Within r2SCAN meta-GGA, CuFeBr2I2 (P1) (+2% biaxial strain in the (001) plane) is found to have a largest atomic spin magnetic moment of 3.729 Bohr magnetons, a total energy per atom referenced to zero strain of 0.651 meV atom⁻¹ and a mean in-plane stress (negative in compression) of 0.145 GPa. Gd2CN2O2 (P-3m1) (on the lattice of Nd2CN2O2) was studied in GGA-PBEsol, where its largest atomic spin magnetic moment equals 6.783 Bohr magnetons. ordered CrTeBr0.5I0.5 (Pmm2) (spins alternating (010) planes) was studied in HSE06 hybrid DFT, where its largest atomic spin magnetic moment equals 3.274 Bohr magnetons. Na12Li2Mn2O9 (P-3) was studied in PBE+U, where its largest atomic spin magnetic moment equals 4.510 Bohr magnetons. V3Se2Te4 (P-6m2) was studied in r2SCAN meta-GGA, where its largest atomic spin magnetic moment equals 1.292 Bohr magnetons. Within GGA-PBEsol, FeBiO4 (I41md) is found to have a largest atomic spin magnetic moment of 2.653 Bohr magnetons. NiBiF5 (C2/c) (spins parallel) was studied in HSE06 hybrid DFT, where its largest atomic spin magnetic moment equals 1.799 Bohr magnetons. Within r²SCAN+D3(BJ), oxygen (P42/mnm) (at 4 GPa) is found to have a largest atomic spin magnetic moment of 0.831 Bohr magnetons. OsS2Br12 (C2/m) (at 1.5 GPa) was studied in rVV10, where its largest atomic spin magnetic moment equals 1.187 Bohr magnetons. MnVSe3 (P21/m) (+2.25% biaxial strain in the (001) plane, other dimensions held) was studied in HSE12s, where its largest atomic spin magnetic moment equals 4.278 Bohr magnetons. FeNbGe2 (Pmmn) (spins up-up-down-down) was studied in WC, where its largest atomic spin magnetic moment equals 2.232 Bohr magnetons and its energy relative to the FM-initialized state equals 147.7 meV per Fe atom. Within HSE06 hybrid DFT, Cr2TiTe2Se2 (Cm) is found to have a largest atomic spin magnetic moment of 3.505 Bohr magnetons. Within r²SCAN+D3(BJ), C16H28CuN2O2 (C2/c) (-2.25% biaxial strain in the (100) plane, other dimensions held) is found to have a largest atomic spin magnetic moment of 0.614 Bohr magnetons, a total energy per atom referenced to zero strain of 0.501 meV atom⁻¹ and a mean in-plane stress (negative in compression) of -0.504 GPa. Nb2MnFeIr2Al2 (P-4m2) (+1.5% biaxial strain in the (001) plane, other dimensions held) was studied in HISS (remark: doubtful: the cells may be in different spin or electronic states, so their differences needn't come from the stated change), where its largest atomic spin magnetic moment equals 2.842 Bohr magnetons. erbium oxyfluoride (Cmme) was studied in r²SCAN-L, where its largest atomic spin magnetic moment equals 2.883 Bohr magnetons. RbErS2 (R-3m) (at 4 GPa) was studied in SOGGA, where its largest atomic spin magnetic moment equals 2.729 Bohr magnetons.